compound	system	functional	remark	result
SiH$_2$N(CH$_3$)$_2$(a) → N(CH$_3$)$_2$(a) + SiH$_2$(a) on the molybdenum (321) surface	-	harmonic transition-state theory on rev-vdW-DF2	this method missed its lab check on barriers	base-10 logarithm of the forward reaction rate constant in s⁻¹ at 200 °C 10.0; base-10 logarithm of the forward reaction rate constant in s⁻¹ at 300 °C 10.6; base-10 logarithm of the forward reaction rate constant in s⁻¹ at 400 °C 11.1; log10 of the reverse rate coefficient in s⁻¹ per surface site at 300 °C, for unit coverages of the reacting species 2.9
BCl$_2$* → BCl* + Cl* on Ru(0001) precovered with 23.6 B/nm²	slab area 1.02 × 10⁻¹⁴ cm² per cell	harmonic transition-state theory on optB88-vdW//rev-vdW-DF2	the same calculation in rev-vdW-DF2 missed its lab check on clean surfaces' barriers; the layer has a lower arrangement that the search missed; the barrier may be too high, as the path starts above the reactants' lowest state; the surface itself rearranges; the layer rearranges into a lower form than its reference; the search may have missed a lower arrangement of the layer	base-10 logarithm of the forward reaction rate constant in s⁻¹ at 200 °C 6.1; base-10 logarithm of the forward reaction rate constant in s⁻¹ at 300 °C 7.2; base-10 logarithm of the forward reaction rate constant in s⁻¹ at 400 °C 8.0
the reaction IrCl(CO)3* + Al* → Ir(CO)3* + AlCl* on Ir(111)	-	harmonic transition-state theory on r2SCAN+rVV10//rev-vdW-DF2	the same calculation in rev-vdW-DF2 missed its lab check on barriers	log10 of the forward rate coefficient in s⁻¹ per surface site at 200 °C, for unit coverages of the reactants 10.4; log10 of the forward rate coefficient in s⁻¹ per surface site at 300 °C, for unit coverages of the reactants 10.8; log10 of the forward rate coefficient in s⁻¹ per surface site at 400 °C, for unit coverages of the reactants 11.1; log10 of the reverse rate coefficient in s⁻¹ per surface site at 300 °C, for unit coverages of the reacting species -0.3